Calculated properties

Within r²SCAN+rVV10//rev-vdW-DF2, the reaction Al(CH3)2* + ZrF4* → Al(CH3)2F* + ZrF3* on Al-terminated D023-ZrAl3(110) (remark: the same calculation in rev-vdW-DF2 missed its lab check; the saddle has no imaginary mode on a rigid slab) is found to have an activation barrier from the separately adsorbed reactants of 0.74 eV.
Within RPBE//rev-vdW-DF2, the reaction CH2CH* + O* → C2H2* + OH* on the Ir(100) surface is found to have an activation barrier from the separately adsorbed reactants of 0.93 eV.
the reaction CCHCH2CHCCHCHC* + O* → CCHCHCHCCHCHC* + OH* on the Pt(111) surface was studied in optB88-vdW//rev-vdW-DF2 (remark: the same calculation in rev-vdW-DF2 missed its lab check), where its activation barrier from the separately adsorbed reactants equals 1.52 eV.
Within rev-vdW-DF2, the reaction Cu(Cp)* + H* → Cu* + CpH* on Al/Cu-terminated η2-CuAl(001) (axes b < c < a) (remark: this method missed its lab check; the saddle is only one stage's, and another may be higher; DFT didn't follow the whole path) is found to have an activation barrier from the separately adsorbed reactants of 1.24 eV.
the reaction Ta((CH3)3CN)(N(CH3)2)2(NH2)* + H* → Ta((CH3)3CN)(N(CH3)2)(NH2)* + HN(CH3)2* on N-terminated ε-TaN(10-11) was studied in r²SCAN+rVV10//rev-vdW-DF2 (remark: the same calculation in rev-vdW-DF2 missed its lab check), where its activation barrier from the separately adsorbed reactants equals 2.07 eV.
Within RPBE//rev-vdW-DF2, the reaction Mo(N(CH3)2)4* + O* → Mo(CH3NCH2)(N(CH3)2)3* + OH* on Mo(321) precovered with 10.8 O per nm² (surface cell area 1.67 nm²) (remark: the layer rearranges into a higher form than its reference, and a lower one may exist) is found to have an activation barrier from the separately adsorbed reactants of 1.24 eV.
Within rev-vdW-DF2, the reaction Ru(PhEt)(chd)* + O* → Ru(chd)* + cyclo[C(CH2CH3)CH(O)CHCHCHCH]* on Ru(10-15) precovered with 5.9 O per nm² (1.69 nm² cell, PhEt: ethylbenzene, chd: 1,3-cyclohexadiene) (remark: this method missed its lab check on clean surfaces' barriers; a bond is so stretched that an adsorbate may be little more than its pieces; the layer rearranges into a higher form than its reference, and a lower one may exist; the search may have missed a lower arrangement of the layer; the barrier may be too low, as DFT didn't follow the whole path; only an estimate, as no saddle converged) is found to have an activation barrier from the separately adsorbed reactants of 1.46 eV.
Within optB88-vdW//rev-vdW-DF2, the reaction CHCHCCHCCH* + O* → CHCCHCCHC* + OH* on the Rh(100) surface (remark: the same calculation in rev-vdW-DF2 missed its lab check) is found to have an activation barrier from the separately adsorbed reactants of 1.21 eV.
Within RPBE//rev-vdW-DF2, the elementary step H2(ads) + Br(ads) → HBr(ads) + H(ads) on Mo/Si-terminated tetragonal MoSi2(110) (remark: the top lies below the separated reactants or products) is found to have an activation barrier from the separately adsorbed reactants of 1.38 eV.
the reaction H2* + I* → HI* + H* on Al-terminated θ-CuAl2(001) precovered with 6.8 I per nm² (surface cell area 1.46 nm²) was studied in RPBE//rev-vdW-DF2 (remark: the surface itself rearranges; the path may rise further; only an estimate, as no saddle converged), where its activation barrier from the separately adsorbed reactants equals 0.47 eV and its reverse activation barrier from the separately adsorbed products equals 0.73 eV.
Within rev-vdW-DF2, the reaction Si2H6* + F* → SiH3SiH2* + HF* on the Si/Ti-terminated Ti5Si3(0001) surface (remark: this method missed its lab check; the program warned about an electronic state; a much lower path may exist) is found to have an activation barrier from the separately adsorbed reactants of 2.93 eV.
the reaction NiCl2* + Al* → AlCl* + NiCl* on Ni(111) was studied in r²SCAN+rVV10//rev-vdW-DF2 (remark: the same calculation in rev-vdW-DF2 missed its lab check; the saddle is only one stage's, and another may be higher; a lower minimum lies just before the saddle; DFT didn't follow the whole path; the top lies below the separated reactants or products), where its activation barrier from the separately adsorbed reactants equals -0.10 eV.
Within RPBE//rev-vdW-DF2, the reaction NiCl2* + Al* → AlCl* + NiCl* on Al/Ni-terminated NiAl(110) precovered with 12.8 Al per nm² (surface cell area 0.94 nm²) (remark: it may split as it lands; the surface itself rearranges; the barrier may be too low, as DFT didn't follow the whole path; a lower minimum lies just before the saddle; DFT didn't follow the whole path; the top lies below the separated reactants or products) is found to have an activation barrier from the separately adsorbed reactants of -0.06 eV.
Within rev-vdW-DF2, the reaction Sc(Me-amd)Cp2* + H* → Sc(Me-amd)(Cp)* + CpH* on Sc/Si-terminated ScSi(010) (axes c < a < b) (Me-amd: N,N'-dimethylacetamidinate) (remark: this method missed its lab check; an adsorbate's ring lies on the surface, and has nearly left its metal; the path may rise further; only an estimate, as no saddle converged) is found to have an activation barrier from the separately adsorbed reactants of 2.17 eV.
SiH4* + Cl* → SiH3* + HCl* over Si/Ti-terminated C54-TiSi2(131), axes labelled so that a < b < c was studied in RPBE//rev-vdW-DF2 (remark: the path's real top is probably higher; probably too high; only an estimate, as no saddle converged; a reactant or product has no intact minimum), where its activation barrier from the separately adsorbed reactants equals 1.82 eV.
Within r²SCAN+rVV10//rev-vdW-DF2, Co(TMEDA)(C2H5)Cl* + H* → Co(TMEDA)Cl* + C2H6* on Co(0001) (tmeda: tetramethylethylenediamine) (remark: the same calculation in rev-vdW-DF2 missed its lab check; its magnetic state may differ from rev-vdW-DF2's; the barrier may be far too high, as the path may not begin at the reactant's lowest pose; further bonds break past the saddle) is found to have an activation barrier from the separately adsorbed reactants of 1.45 eV.
Within optB88-vdW//rev-vdW-DF2, the elementary step SiH4(ads) + Cl(ads) → SiH3(ads) + HCl(ads) on NiSi(111) (Ni/Si termination) precovered with 6.9 Cl atoms/nm² (surface cell area 1.16 nm²) (remark: the same calculation in rev-vdW-DF2 missed its lab check on clean surfaces' barriers; the layer rearranges into a higher form than its reference, and a lower one may exist; the surface itself rearranges; DFT didn't follow the whole path) is found to have an activation barrier from the separately adsorbed reactants of 1.70 eV.
the reaction CuCl* + Si(CH3)3* → Cu* + SiCl(CH3)3* on Cu(111) was studied in r²SCAN+rVV10//rev-vdW-DF2 (remark: the same calculation in rev-vdW-DF2 missed its lab check; the path's real top is probably higher; only an estimate, as no saddle converged), where its activation barrier from the separately adsorbed reactants equals 1.64 eV.